Simulation summary

We ran HSE06 on interstitial palladium (Pd_i) in ZnSe and found that its distance from the Pd atom to its nearest neighbour, Zn (charge +1) is 2.62 Å.